First-principles data

Q: What does r2SCAN+rVV10 give for a neutral Se vacancy in a sheet of WSSe (under -1% of biaxial strain in its plane, 36-atom cell) (remark: doubtful)?
A: The E$_{vac}$ − E$_{CBM}$ is 4.0 eV.

Task: estimate the DFT (PBEsol) result for MnFeNi intermetallic (space group P3m1).
Answer: electronic DOS in a window of about ±0.4 eV centered on the Fermi energy 1.399 states/eV per atom

Task: estimate the DFT (PBEsol) result for the (001) surface of Fe2Si (space group I4/mmm) (13.2 Å film).
Answer: electronic DOS in a window of about ±0.2 eV centered on the Fermi energy 0.926 states/eV per atom, DOS spin polarization near E$_{F}$ -20.46 % and largest atomic spin magnetic moment 2.191 μB

Task: estimate the DFT (PBE) result for the (10$\bar{1}$0) HfOs$_{2}$ Laves phase surface (d$_{slab}$ = 9.0 Å).
Answer: computed band-gap energy 0.0 eV
Experiment gives bulk HfOs2 (C14, P63/mmc) a band gap of 0 eV (a metal, no gap).